HgZnS2 (Pna21, No. 33) by GLLB-SC → calculated minimum direct gap minus fundamental gap from GLLB-SC 0.00 eV
GeSeS (P-4, No. 81) by GLLB-SC → calculated minimum direct gap minus fundamental gap from GLLB-SC 0.00 eV